Simulation summary

Within GGA-PBEsol, SiO2 (space group Pccn) (+0.8% biaxial strain in the (100) plane) is found to have a largest Si–ligand distance in the first coordination shell of 1.629 Å and a strain perpendicular to the (100) plane of -0.744 %. Within GGA-PBE, Ge3Si (space group P-6m2) (+1% uniaxial strain along [0001]) is found to have an E_strain of 1.037 meV/atom and a uniaxial stress (tension positive) of 1.453 GPa.